{"formula": "Ba₂Pd₂Zn", "sg": "P-3m1", "xc": "a learned potential, on a structure that the potential relaxed and DFT didn't", "volume of the MLFF-optimized structure without DFT optimization [Å³/atom]": 31.38, "E_f (MLIP energy and geometry, not DFT-relaxed) [eV per atom]": -0.513, "MLIP energy above competing phases (MLIP-relaxed structure, no DFT relaxation) [meV atom⁻¹]": 43}
{"formula": "Ca₁₂MgO₁₃", "sg": "R-3", "xc": "r2SCAN+rVV10", "E_f [eV per atom]": -3.23}
{"formula": "CrB-type NiB (111)", "xc": "r²SCAN", "ΔE_ads of hydrogen calculated with this attempt's density functional [eV]": -0.36}
{"formula": "LaSI", "sg": "P4/nmm", "xc": "r2SCAN+D4", "net magnetization [μ_B/atom]": 0.00}